compound  symmetry  system  theory  remark  substitution energy [eV]
trigonal barium metaantimonate  #162  Ca dopant on a Ba site (CaBa), substitution level 1/6  DFT-r2SCAN  -  0.72
dolomite-type SrB$_2$SnO$_6$  #148  Bi dopant on a Sn site (BiSn), substitution level 1/4  vdW-DF-cx  doubtful: it includes the strain energy of another functional's geometry  2.87
monoclinic Ir1 Pt1 Si2  #11  As dopant on a Si site (AsSi) (6-fold site), substitution level 1/16  DFT-PBEsol  -  1.24
triclinic Ge11 Si3  #1  In dopant on a Ge site (InGe) (site 6 of 11), substitution level 1/22  DFT-r2SCAN  doubtful  0.63